Computed values

We ran the study of adsorption in HSE06+D4 (starting from r2SCAN's structures) on the (001) surface of FeTaO4 (P-421m) (slab: large) and found that its adsorption energy E_ads of OH calculated using HSE06 with the D4 dispersion correction is 1.27 eV.
When a (0001)-oriented rhombohedral Ba10Ni5Ta4O30 surface (R-3m) (slab: large) is calculated with the study of adsorption in HSE06+D4 (starting from r2SCAN's structures), the adsorption energy E_ads of OH calculated using HSE06 with the D4 dispersion correction is 2.07 eV.
We ran the study of adsorption in HSE06+D4 (starting from r2SCAN's structures) on a (100)-oriented monoclinic GaRhO3 surface (C2/m) (slab: large) and found that its adsorption energy E_ads of OH calculated using HSE06 with the D4 dispersion correction is 0.44 eV.
When the (011) surface of MgNiTi3SnO10 (P2/m) (slab: large) is calculated with the study of adsorption in HSE06+D4 (starting from r2SCAN's structures), the adsorption energy E_ads of OH calculated using HSE06 with the D4 dispersion correction is 1.44 eV.
We ran the study of adsorption in HSE06+D4 (starting from r2SCAN's structures) on a (110)-oriented orthorhombic Pb5Ga6O14 surface (Cmc2_1) (slab: large) and found that its adsorption energy E_ads of OH calculated using HSE06 with the D4 dispersion correction is 0.32 eV.
When the (101) surface of alpha-TeO2 (P41212) (slab: large) is calculated with the study of adsorption in HSE06+D4 (starting from r2SCAN's structures), the adsorption energy E_ads of OH calculated using HSE06 with the D4 dispersion correction is 1.61 eV.
When a (001)-oriented triclinic NaLiBi2O6 surface (P-1) (slab: large) is calculated with the study of adsorption in HSE06+D4 (starting from r2SCAN's structures), the adsorption energy E_ads of OH calculated using HSE06 with the D4 dispersion correction is 2.48 eV.
We ran the study of adsorption in HSE06+D4 (starting from r2SCAN's structures) on a (0001)-oriented rhombohedral NiTeO3 surface (R-3) (slab: large) and found that its adsorption energy E_ads of OH calculated using HSE06 with the D4 dispersion correction is 2.02 eV.
We ran the study of adsorption in HSE06+D4 (starting from r2SCAN's structures) on a (110)-oriented cubic Bi3Al5O12 surface (Ia-3d) and found that its adsorption energy E_ads of OH calculated using HSE06 with the D4 dispersion correction is 1.00 eV.
When a (001)-oriented orthorhombic PtAgAu4 surface (Cmcm) (slab: large) is calculated with the study of adsorption in HSE06+D4 (starting from r2SCAN+rVV10's structures), the adsorption energy E_ads of OH calculated using HSE06 with the D4 dispersion correction is 1.20 eV, the adsorption energy E_ads of OOH calculated using HSE06 with the D4 dispersion correction is 4.71 eV and the HSE06-D4 relative adsorption energy ΔΔE_ads(OH − OOH) is -3.50 eV.
When a (001)-oriented orthorhombic CsNb3O8 surface (Pmmn) is calculated with the study of adsorption in HSE06+D4 (starting from r2SCAN's structures), the adsorption energy E_ads of OH calculated using HSE06 with the D4 dispersion correction is 2.50 eV.
When the (0001) surface of Ni5Nb4O15 (P-3) (slab: large) is calculated with the study of adsorption in HSE06+D4 (starting from r2SCAN's structures), the adsorption energy E_ads of OH calculated using HSE06 with the D4 dispersion correction is 1.24 eV.
We ran the study of adsorption in HSE06+D4 (starting from r2SCAN's structures) on the (100) surface of Mg2RhTiTaO8 (C2) (slab: large) (remark: at this coverage) and found that its adsorption energy E_ads of OH calculated using HSE06 with the D4 dispersion correction is 1.60 eV.
We ran the study of adsorption in HSE06+D4 (starting from r2SCAN's structures) on the (100) surface of Cr2WMo2O12 (Pbcn) (slab: large) and found that its adsorption energy E_ads of OH calculated using HSE06 with the D4 dispersion correction is 1.17 eV.
We ran the study of adsorption in HSE06+D4 (starting from r2SCAN's structures) on a (010)-oriented orthorhombic ZnV2O6 surface (Pbcn) and found that its adsorption energy E_ads of OH calculated using HSE06 with the D4 dispersion correction is 2.04 eV.
We ran the study of adsorption in HSE06+D4 (starting from r2SCAN's structures) on the (10-14) surface of calcite-type AlBO3 (R-3c) (slab: large) and found that its adsorption energy E_ads of OH calculated using HSE06 with the D4 dispersion correction is 2.06 eV.
We ran the study of adsorption in HSE06+D4 (starting from r2SCAN's structures) on the (110) surface of Tl3VO4 (Imm2) (slab: large) and found that its adsorption energy E_ads of OH calculated using HSE06 with the D4 dispersion correction is 1.70 eV.
When a (110)-oriented orthorhombic MgZnSnIrSbO8 surface (P2_12_12_1) is calculated with the study of adsorption in HSE06+D4 (starting from r2SCAN's structures), the adsorption energy E_ads of OH calculated using HSE06 with the D4 dispersion correction is -0.61 eV.
We ran the study of adsorption in HSE06+D4 (starting from r2SCAN's structures) on the (0001) surface of NaPb3SnV3O12 (P-3) (slab: large) and found that its adsorption energy E_ads of OH calculated using HSE06 with the D4 dispersion correction is 1.20 eV.